Computed values

amorphous In-Ga-Zn oxide (In:Ga:Zn = 3:2:1), O atom (bonded to 1 In, 2 Ga and 1 Zn at 1.86 to 2.22 Å), defect-free, quenched sample 4 | HSE06 on r2SCAN geometries (remark: such values missed their lab check; a learned potential made the glass) | ¹⁷O QCC (C_Q): 2.64 MHz
an As vacancy near the interface of Al2O3 on In0.5Ga0.5As(110), 0.6 Å into the In0.5Ga0.5As from interface 1, the upper (110) face of In0.5Ga0.5As against Al2O3, at a site bonded to 1 Al + 2 Ga + 1 In, Fermi level at the VBM of In0.5Ga0.5As, against grey As | hybrid DFT (HSE06) (remark: one site in one model; not checked against measurements) | formation energy for a defect charge of +3: 0.98 eV | formation energy for a defect charge of +2: 0.92 eV | formation energy for a defect charge of +1: 0.48 eV | formation energy for a defect charge of 0: 1.01 eV
a shorted capacitor of wurtzite Al0.67Sc0.33N (0001) between Pt(111) electrodes, 8 cation planes thick, ordered alloy with zigzag chains of the rarer cation, fcc Pt strained to fit the film, abrupt single-domain model, with Mo in place of the metal of the electrode's first plane at its top interface, polarized away from the top interface | r2SCAN+rVV10 (remark: the same calculation in HSE06 missed its lab check; an electrode reconstructed) | electron SBH at the interface on the tail side of the polarization vector: 0.79 eV | Φn (P pointing toward the interface): 2.28 eV | p-type SBH (polarization away from the interface): 2.62 eV | hole injection barrier at the electrode to which the polarization points: 1.14 eV
the aqueous cleavage of the Si-Si bond of Si(OH)3-Si(OH)3 (a cluster model of silicon) by HF, 3 further explicit waters, etchant at 1 mol/L, associative path | ωB97M-V/C-PCM//B3LYP-D4 (remark: this method missed its lab check) | Gibbs energy ΔG of the post-reactive complex relative to the reactants at infinite separation (25 °C): -138.4 kJ mol⁻¹
polar orthorhombic hafnium(IV) oxide (space group Pca21), Al_Hf–Sc_Hf complex, charge -1, spin 1/2, about C1 symmetry, nucleus: Hf with 7 O at 2.05 to 2.25 Å, 3.61 Å from the atom with the most spin | r2SCAN on HSE06 geometries (remark: this charge is never the stable one; the electron may be partly the host's own; the isotropic part lacks core polarization) | isotropic hyperfine coupling constant of ¹⁷⁷Hf: -8.30 MHz | ¹⁷⁷Hf dipolar HFC A_dip (A∥ = A_iso + 2A_dip): 0.23 MHz
Hf adatom on a free-standing 1T-HfSe2 monolayer containing a single top-layer Se vacancy, as adsorbed, incident from above, supercell with 47 atoms in the sheet | r2SCAN+rVV10 | HOMO energy referenced to vacuum at the atom-bearing face: -4.90 eV | LUMO level, with the atom-side vacuum level as zero: -4.53 eV
arsenic vacancy (V_As) in the vicinity of the HfO2/GaAs(110) interface, d = 5.0 Å from interface 1 on the GaAs side, upper GaAs (110) face contacting HfO2, 4×Ga coordination | hybrid DFT (HSE06) (remark: one site in one model; this method missed its lab check) | isotropic HFCC (69Ga) of the atom with the largest spin population, charge state 0: 1918.4 MHz
4H-carborundum, F_C–Si_C complex, 4H polytype, charge 0, spin 1/2, on the quasi-cubic site of C and the quasi-cubic site of C, about C1 symmetry, nucleus: F with 1 Si at 1.62 Å, part of the defect, 2.19 Å from the atom with the most spin | r2SCAN on HSE06 geometries | ∫(ρ↑ − ρ↓) dV over the atom's Voronoi cell: 0.061 electrons